Calculated properties

amorphous InGaZnO4 of low density (5.53 g/cm³), Ga atom (bonded to 4 O; 3.61 Å from the defect) at interstitial H (charge -1; as a hydroxyl; nearest metals Ga at 2.4 Å, Zn at 2.5 Å, Zn at 2.5 Å, Zn at 2.9 Å and Ga at 3.1 Å) by r2SCAN meta-GGA (remark: such values missed their lab check; a learned potential made the glass; it may ionize in a larger cell; metals trap two of the electrons, and in HSE06 such forms are almost never as stable as charge +1; includes a lasting rearrangement of the glass) → NQCC C_Q for Ga-71 7.4 MHz, EFG asymmetry parameter η 0.77